CoSnGe (F-43m) by r2SCAN-L -> density of states within about 0.4 eV of the Fermi energy 0.637 states/eV per atom, energy of mixing ΔE_mix (reference states: CoSn2 and CoGe2, both in space group Fm-3m) 43.82 meV/atom
Ta2VN3 (P63/mmc) by BEEF-vdW -> density of states within about 0.4 eV of the Fermi energy 0.401 states/eV per atom
Ta8AlGaGe2 (P422), under biaxial strain of -1.2% in the (001) plane by DFT-r2SCAN -> density of states within about 0.4 eV of the Fermi energy 0.531 states/eV per atom, total energy per atom referenced to zero strain 5.972 meV/atom, average in-plane stress (tensile positive) -4.359 GPa
Fe2SnGe (Immm) by WC -> density of states within about 0.4 eV of the Fermi energy 0.784 states/eV per atom